First-principles data

r2SCAN+rVV10//rev-vdW-DF2 run on adsorbed CH2CHC on Co/Si-terminated CoSi(100) (remark: the same calculation in rev-vdW-DF2 missed its lab check; the slab's lower magnetic state isn't used) finished: E_f (vs. CH4(g), H2(g)) = 3.50 eV
PBE0-D3(BJ) on r2SCAN+rVV10 geometries run on a-SiC:H with 42 at.% H (modeled as Si40C44H60), one H2 molecule, lowest-energy site in one cell, centered 2.37 Å from the nearest atom of the pristine glass, shortest H–H contact 2.11 Å (remark: not checked against measurements; the glass is a bond-switching model) finished: solution energy E_sol (gas-phase reference, negative = bound) = -0.12 eV